Compound & Space group & System & Functional & Remark & Result \\
\hline
In₄NP₂As & #160 & neutral indium vacancy (VIn) (next to 1 N), 32-atom cell & PBE & doubtful & net spin magnetic moment per cell 1.003 Bohr magnetons \\
TaSSe & #186 & neutral sulfur vacancy (VS), 24-atom cell, from the pure elements & LDA & doubtful: it includes the strain energy of another functional's geometry & formation enthalpy 3.10 eV \\